First-principles data

When a short-circuited WSi2(001)/Hf0.5Zr0.5O2(001)/WSi2(001) capacitor with a ferroelectric Pca2_1 film and Si-terminated electrodes (8 cation planes thick, ordered alloy, tetragonal WSi2 strained to fit the film, abrupt single-domain model, polarization counted from cubic fluorite, polarized from bottom to top, with one O moved from the film's outermost layer into the electrode at the top interface, one per 53 Å², neutral cell) is calculated with PBEsol with a finer k-mesh on r²SCAN+rVV10 geometries (remark: not checked against measurements; an unfinished lab check has two electrodes in the wrong order), the film-to-electrode O transfer energy ΔE is 4.01 eV. We ran r²SCAN on YRuGa3 in Pm-3m and found that its length of lattice vector a is 6.388 Å. We ran HSE06 on r²SCAN geometries on In2O3 (Ia-3) with Sb on 6.25% of the In sites (1.9×10²¹ cm⁻³) (periodic array of neutral dopants, site beside 6 O, at the undoped r2SCAN lattice, no spin-orbit coupling) (remark: not checked against measurements) and found that its calculated mean energy of the Sb s level in the gap (above the valence band edge) is 2.43 eV, its calculated bottom of the Sb s level in the gap (above the valence band edge) is 2.37 eV, its calculated top of the Sb s level in the gap (above the valence band edge) is 2.59 eV, its filling of the Sb s level in the gap is 100 % and its share on Sb of the Sb s level in the gap is 31 %. We ran PBEsol ΔSCF on r²SCAN+rVV10 geometries on a Br atom (in Br2Ge; bonded to Ge, and to 3 Cu of the surface; one of 2 alike) of reacted GeBr4 (split into Br2Ge (on Cu) and 2 × Br (on Cu)) on pristine Cu(111) (at a coverage of 1.14/nm²) (remark: not checked against measurements; other products may be lower) and found that its Br 3d5/2 binding energy shift relative to Br bonded to Ge in gas-phase GeBr4 (work function of the adsorbate-free surface added) is -2.49 eV. We ran LAK on r²SCAN geometries on an O atom (bonded to 2 In and 2 Zn at 2.06 to 2.14 Å) in amorphous In-Ga-Zn oxide (In:Ga:Zn = 5:1:3) (defect-free, quenched sample 4) (remark: such values missed their lab check; a learned potential made the glass) and found that its ¹⁷O QCC (C_Q) is -1.54 MHz. We ran HSE06+D3(BJ) on an S vacancy near the interface of an amorphous HfO2 layer on a MoS2 monolayer (1.5 Å inside the 1L-MoS2 from interface 2, site with 3 bonds to Mo) (remark: one site in one model) and found that its net spin magnetic moment in charge state -2 is 2 Bohr magnetons, its shortest distance between Mo atoms on opposite sides of the vacancy, charge state -2 is 3.15 Å and its peak single-atom spin from Hirshfeld population analysis, on Mo, in the -2 charge state is 0.68 Bohr magnetons. We ran rev-vdW-DF2 on the band of the O-H stretch of hydrogen-bonded OH bonded to two Al and Hf (2 modes per cell) at the reacting site before the step O-H* + O-HfCl3* → (O)2HfCl2* + HCl (earlier: HfCl4 binds at O-H and loses Cl as HCl) on hydroxyl-terminated α-Al2O3(0001) (15.3 μ-OH/nm²) (lateral cell size 1.4 nm²) (remark: not checked against measurements) and found that its out-of-plane IR intensity per cell is 10 km/mol. We ran RPBE on Cl on the Si site at the (110) twin boundary in MnP-type NiSi (solute concentration at the boundary of 1 atom/0.68 nm²) (remark: not checked against measurements; the fracture surfaces are metastable) and found that its Δ(2γ_int) per solute atom in the Rice-Wang model, solute in the as-cleaved position (negative = embrittling) is -2.89 eV. When W substituting for Cu at the (101)[010] symmetric tilt grain boundary in θ-CuAl2 (1.08 solutes per nm² of boundary) is calculated with r²SCAN (remark: a lower structure of the clean boundary exists), the min. W-Al interatomic distance, d_min is 2.54 Å, the min. W-Cu interatomic distance, d_min is 2.55 Å, the Bader charge qB of the W impurity is -3.49 e and the segregation-induced normal expansion of the grain boundary, relative to the undecorated boundary is 0.09 Å. When the gas-phase dissociative electron attachment e⁻ + Mo(O)Et → MoEt⁻ + O is calculated with B2GP-PLYP-D3(BJ)//ωB97X-D3(BJ) (remark: not checked against measurements; spin-contaminated), the reaction threshold energy from thermochemistry at 0 K is 5.84 eV. When the Co(CO)4⁺ + SiCl3 + 2e⁻ channel in electron ionization of gas-phase Co(SiCl3)(CO)4 is calculated with r²SCAN-D4//ωB97X-D3(BJ) (remark: not checked against measurements; the double hybrid and the other functionals disagree; a ground state's spin is unsure), the reaction threshold energy from thermochemistry at 0 K is 10.69 eV. When CO on O/Rh(111) at an O precoverage of 7.9 atoms/nm² (simulation cell of 1.01 nm² in the surface plane) is calculated with rev-vdW-DF2 (remark: this method missed its lab check on clean surfaces; the layer rearranges into a higher form than its reference, and a lower one may exist; the search may have missed a lower arrangement of the layer), the energy of adsorption (negative = exothermic) is -1.38 eV and the adsorption energy penalty vs. the clean surface (positive = weaker binding) is 0.72 eV. When a free-standing (110) slab of tetragonal (P42/nmc) HfO2 with 4 cation layers (Miller indices referred to a 3.6 × 3.6 × 5.2 Å cell, 2 H2O adsorbed per 26 Å² surface cell on each side) is calculated with one-shot HSE06 on r²SCAN+rVV10 orbitals and geometries (remark: not checked against measurements), the formation energy relative to monoclinic P21/c bulk and gas-phase H2O at 0 K is 99.9 meV per cation and the parent-crystal ΔE vs. bulk monoclinic (P21/c) is 155.5 meV per cation. When a surface Ru atom (bonded to 2 H and 9 Ru, and to C of the adsorbate; level with the adsorbate-free surface's top heavy atom; one of 3 alike) beside intact adsorbed CH2 on H-covered Ru(0001) (θ = 1 ML, fcc sites) (at a coverage of 0.99/nm²) is calculated with PBEsol ΔSCF on r²SCAN+rVV10 geometries (remark: a bond of the surface opens), the EB(Ru 3d5/2) (EF = 0, calibrated to one experimental line) is 279.91 eV and the Ru 3d5/2 chemical shift referenced to the substrate's own Ru 3d5/2 line is -0.08 eV. We ran PBE0-D3(BJ)/SMD//B3LYP-D4 with no outer waters on the aqueous conversion of [Zr(NO2)(OH)3(H2O)2] (distorted octahedral, singlet, ligand bound by 1 O) to [Zr(NO2)(OH)3(H2O)] (octahedral, singlet, ligand bound by 2 O) (balanced by liquid water; ligand, in any protonation state: nitrite) (remark: not checked against measurements) and found that its standard Gibbs free energy change at 25 °C is -0.1 kJ/mol. We ran GGA-PBEsol on tungsten segregated at the Ru(0001)∥N-terminated wz-AlN(000-1) coincidence interface (1 solute per 0.76 nm², 4:3 surface unit cell match, twist angle 30°, AlN strain 0.5% and 0.5%) (remark: the same calculation in r2SCAN missed its lab check; an idealized interface, with no sites tried inside the AlN) and found that its solute-induced change in the work of separation per solute atom in the Rice-Wang model, solute on the Ru side after fracture (negative = embrittling) is 0.25 eV. When gaseous ZnEtPh (name: ethyl(phenyl)zinc) is calculated with ωB97M-V//ωB97X-D3(BJ) (remark: not checked against measurements; the ion is at best metastable), the electron affinity (adiabatic) is -0.26 eV and the vertical detachment energy of the anion is 0.53 eV. When [CdF3(OH)(H2O)2]²⁻(aq) (octahedrally coordinated, singlet spin state) is calculated with B3LYP-D4/C-PCM with 12 explicit outer waters, the average Cd–F bond length is 2.268 Å, the average Cd–OH bond length is 2.236 Å, the mean Cd–O(aqua) distance is 2.470 Å, the H-bond count with outer waters (solute as donor) is 5 and the number of hydrogen bonds accepted from outer-sphere water molecules is 10. We ran r²SCAN on PBEsol geometries on B atoms randomly occupying interstitial sites in Al in Fm-3m (5.8 defects per 100 lattice sites) and found that its g(EF), electronic density of states per atom at the Fermi level is 0.37 states/(eV atom). When the reaction CH3CH2CH2CH2* → CH3CH2CH2CH* + H* on N/Ti-terminated TiN(100) is calculated with harmonic transition-state theory on r²SCAN+rVV10//rev-vdW-DF2 (remark: the same calculation in rev-vdW-DF2 missed its lab check on barriers), the lg(k_fwd/s⁻¹) at 200 °C is -9.6, the lg(k_fwd/s⁻¹) at 300 °C is -5.8, the lg(k_fwd/s⁻¹) at 400 °C is -3.0 and the log10 of the reverse rate constant in s⁻¹ at 300 °C, per site at unit coverages is 6.1. We ran HSE on an As_{Si}-As_{Si} pair in quartz (SiO2) in P3221 (charge +1, spin 1/2, about C1 symmetry, nucleus: O with 2 As at 1.68 to 2.00 Å, 2.0 Å from the atom with the most spin) (remark: this charge is never the stable one) and found that its p-orbital spin population in the atom's PAW sphere is 0.211 electrons. When an interstitial In in organosilicate glass (SiCOH) where methyl groups number one-third of the Si atoms (in charge state +1, mean value across supercells) is calculated with r²SCAN (remark: not checked against measurements; the glass is a bond-switching model), the barrier to diffuse 10 Å from its lowest-energy site is 0.57 eV. We ran r²SCAN+rVV10 on bis(tert-butylimido)bis(dimethylamido)molybdenum adsorbed on a full inhibitor layer of 3-hexyne (bound by hexyne → C6H9* + ½ H2; 3.4 per nm²), less one molecule per cell, on bare W(110) surface (lateral cell area: 1.48 nm²) and found that its shortest molybdenum–hydrogen distance, from the molecule to an inhibitor is 3.27 Å, its h(Mo) of the precursor above the uppermost heavy atom of the unperturbed layer is 2.7 Å and its total Bader charge of the adsorbed molecule is 0.00 e. When Ru_Nb at the (112) CTB in Nb in Im-3m (after a lateral shift from the ideal structure) is calculated with PBEsol on r²SCAN geometries (remark: not checked against measurements), the ΔE_seg (site adjacent to the fault plane, nearest position, negative = segregation favored) is 0.195 eV and the E_seg at the most stable site near the fault, negative for binding is 0.103 eV. We ran rev-vdW-DF2 on the dissociation of adsorbed MoO(OH)Cl2 into adsorbed MoOCl2 and OH on the Si-terminated (112) surface of tetragonal MoSi2 (remark: this method missed its lab check) and found that its activation energy (Ea) relative to the adsorbed reactant state is 0.12 eV. When a Si atom (in C4H10NSi; bonded to N, and to 3 Ir of the surface) of reacted SiH3(NEt2) (split into C4H10NSi (on Ir) and 3 × H (on Ir)) on pristine Ir(111) (at a coverage of 0.98/nm²) is calculated with r²SCAN+rVV10 (remark: other products may be lower), the length of the Si–N bond is 1.69 Å, the shortest Si–Ir_surf bond distance is 2.29 Å, the d_max(Si–Ir_surf) is 2.36 Å and the height along the surface normal, measured from the adsorbate-free slab's topmost heavy atom is 1.8 Å. When the gas-phase reaction MoCl5 + cyclo[NHSiH2NHSiH2] → Mo(NHSiH2NHSiH2Cl)Cl4 (second reactant: a molecular model of a silazane ring of two Si; surface modeled: silicon nitride) is calculated with r²SCAN-D4//ωB97X-D3(BJ) (remark: not checked against measurements; a structure keeps a stray imaginary mode), the reaction enthalpy ΔHr (298 K) is -158.9 kJ/mol. We ran GGA-PBEsol on rock-salt-structured MgO with Mg-site Be substitution (4 in 16 f.u.) (lowest arrangement found, stress-free, space group Pmn21, pseudocubic axes a ≤ b ≤ c) (remark: not checked against measurements) and found that its length of lattice vector a is 4.188 Å, its b-axis lattice constant is 4.188 Å, its lattice constant c is 4.189 Å, its formula unit volume Vfu is 18.37 Å^3 and its maximum lattice angle deviation from 90° is 0.6 deg. When the gas-phase reaction B(OiPr)3 + H2O → B(OH)(OiPr)2 + iPrOH is calculated with CCSD(T)//PBE0-D3(BJ) (remark: not checked against measurements), the ΔrH(298 K) is 10.0 kJ/mol. We ran r²SCAN on the N_{i} defect in ZnInGaO4 in R3m (remark: the spin is unsure; a lower state may be missing) and found that its N local moment for q = 0 (PAW sphere) is 0.49 Bohr magnetons. We ran a collision-limit estimate on ωB97M-V//PBE0-D3(BJ) with Lindemann falloff on the gas-phase reaction OCHCHCO → OCCHCO + H (remark: not checked against measurements) and found that its decadic logarithm of the maximum rate coefficient in s⁻¹ at 300 °C in 100 Pa of N2 is -17.2. We ran HSE06 on r²SCAN geometries on a Zn atom (neighbours O at 1.95, 1.95 and 2.14 Å; nearest metal In at 2.77 Å; 1.69 Å from the defect) with the most spin in its sphere at an O vacancy (charge +1; the missing O was bonded to 1 In, 1 Ga and 1 Zn; nearest metals Zn at 1.7 Å, Ga at 2.0 Å, In at 2.2 Å, Ga at 2.8 Å and Zn at 3.5 Å) in amorphous InGaZnO_x (In/Ga/Zn molar ratio 2/1/1) (remark: not checked against measurements; a learned potential made the glass; it may ionize in a larger cell; the isotropic part lacks core polarization; this form is never the stable one in HSE06) and found that its isotropic HFCC of ⁶⁷Zn is 473 MHz, its smallest-magnitude principal value of the ⁶⁷Zn hyperfine tensor is 461 MHz, its intermediate-magnitude principal value of the ⁶⁷Zn hyperfine tensor is 462 MHz and its ⁶⁷Zn hyperfine tensor eigenvalue of greatest magnitude is 497 MHz.